Computed values

AlAsInP in R3m
functional: DFT (r2SCAN)
remark: doubtful: it includes the strain energy of another functional's geometry
E_f: -0.48 eV per atom

C2GeO6 in C222
functional: DFT (PBEsol)
remark: doubtful: it includes the strain energy of another functional's geometry
E_f: -0.97 eV per atom

Li2GeO3 in Cmc21
functional: LAK
remark: doubtful: it includes the strain energy of another functional's geometry
E_f: -2.17 eV per atom

Si4TiW in F222
functional: DFT-LDA
E_f: -0.52 eV per atom